* decomposition of adsorbed Si2Cl6 to adsorbed SiCl2SiCl3 and adsorbed Cl on silicon-terminated tetragonal MoSi2(112) with 16.9 extra silicon atoms preadsorbed per square nanometer, surface cell area 1.24 nm²: harmonic transition-state theory on rev-vdW-DF2 (remark: this method missed its lab check on clean surfaces' barriers; the surface itself rearranges; the layer rearranges into a lower form than its reference; the layer has a lower arrangement that the search missed; counts from the reactant's rearranged layer; DFT didn't follow the whole path; may be too fast, as any rise to the separated fragments isn't counted) lg(k_fwd/s⁻¹) at 200 °C 9.9, lg(k_fwd/s⁻¹) at 300 °C 10.3, lg(k_fwd/s⁻¹) at 400 °C 10.6